Calculated properties

An isolated sheet of GeS was studied in rVV10, where its EA equals 3.35 eV.
Within PW91, a sheet of GeSSe (+1.5% biaxial strain in its plane) (remark: doubtful) is found to have an EA of 6.07 eV.